Calculated properties

the reaction SiH3CH2CHCH2* → SiH2CH2CHCH2* + H* on Si-terminated PtSi(011) (axes b < a < c)
functional: r2SCAN+rVV10//rev-vdW-DF2
remark: the same calculation in rev-vdW-DF2 missed its lab check; the saddle has no imaginary mode on a rigid slab; the barrier may be too low, as DFT didn't follow the whole path
activation barrier from the adsorbed reactant: 0.35 eV
energy of the transition state relative to the gas-phase reactant: -1.68 eV